Compound  Space group  Case  Functional  Frequency ω at which the normalized cumulative κL reaches 50% [cm^-1]  Frequency ω at which the normalized cumulative κL reaches 90% [cm^-1]
anatase hafnia  I4_1/amd  at 600 K  r²SCAN  75  296
rhombohedral rubidium zinc antimonide (Rb4ZnSb2)  R-3m  at 300 K  r2SCAN+rVV10  22  53
dolomite-type barium titanium borate  R-3  at 300 K  r²SCAN  137  365
monoclinic silver zinc gallium selenide (AgZn2GaSe4)  Pm  at 300 K  r²SCAN  43  106
tetragonal Ga4SnSb2Te  I-42m  at 300 K  r2SCAN+rVV10  33  84
Pt2S3  R-3m  at 300 K  r2SCAN+rVV10  87  130
monoclinic Sr2Ag(BO3)2  C2/m  at 600 K  r²SCAN  65  320
monoclinic gallium tantalate (GaTaO4)  C2/m  at 600 K  r²SCAN  55  255
monoclinic thulium niobate (TmNbO4)  C2/c  at 600 K  r²SCAN  74  391
monoclinic neodymium copper oxide (Nd4Cu2O7)  C2/m  at 300 K  r²SCAN  74  409
orthorhombic magnesium iron chromium oxide (MgFeCrO4)  Imma  at 600 K  r2SCAN+U  85  206
cubic copper aluminum selenide (CuAl5Se8)  F-43m  at 300 K  r²SCAN  47  122
hexagonal lead(II) sulfide (PbS)  P6_3mc  at 300 K  r2SCAN+rVV10  44  147
ErNbO4  C2/c  at 300 K  r²SCAN  66  291
triclinic CuMg2(PO4)2  P-1  at 600 K  r²SCAN  84  228
tetragonal La8O8Te3Se  P4/mmm  at 600 K  r²SCAN  73  352